DFT results

1. orthorhombic WMoRuNi (Pmm2), substitutional Fe on the Mo site (Fe_Mo), substitution level 1/8: r²SCAN DOS within ~0.4 eV of E_F 0.923 states/eV per atom
2. CrMoCN (P3m1): GGA-PBEsol (remark: without LO-TO splitting) maximum zone-center phonon frequency (no LO-TO splitting) 715 1/cm
3. monoclinic In5As3S3 (Pm): M05 calculated widest band gap in the vicinity of the Fermi level 1.830 eV, calculated energy gap between occupied and unoccupied states 1.830 eV
4. tetragonal LaAu2GaSi (P4/nmm): r²SCAN formation enthalpy -0.76 eV/atom
5. rhombohedral CdAl4As4S (R3m), substitutional Ge on the Al site (Ge_Al) (site 3 of 4), substitution level 1/16: HSE (remark: doubtful: it includes the strain energy of another functional's geometry) energy of substitution 2.00 eV
6. tetragonal Yb5Sn3 (I4/mcm), neutral C interstitial defect (C_i), 32-atom host supercell, Sn-rich regime: HSE (remark: doubtful: it includes the strain energy of another functional's geometry) formation energy 2.72 eV
7. hexagonal LaAg3Zn2 (P63/mmc), (10-10)-oriented surface, 3.9-Å-thick slab: r²SCAN workfunction 3.80 eV
8. tetragonal NpPd2Ge2 (I4/mmm), (100)-oriented surface, 4.1-Å-thick slab: GGA-PBEsol DOS within ~0.2 eV of E_F 1.650 states/eV per atom, spin polarization around the Fermi energy 60.65 %, highest spin magnetic moment among all atomic sites 3.720 μB
9. monoclinic TaW2Mo8 (C2/m): GGA-PBEsol (remark: without LO-TO splitting) maximum zone-center phonon frequency (no LO-TO splitting) 261 1/cm
10. Zr3Ni4Si4 (Immm), neutral Zr vacancy (12-fold site), 33-atom cell: GGA-PBEsol DOS within ~0.4 eV of E_F 0.522 states/eV per atom
11. Ti3InO (Cmcm): mBEEF DOS within ~0.4 eV of E_F 0.617 states/eV per atom
12. MgY2Sc (P4/mmm), (110) surface, 5.0 Å film: r²SCAN DOS within ~0.2 eV of E_F 1.541 states/eV per atom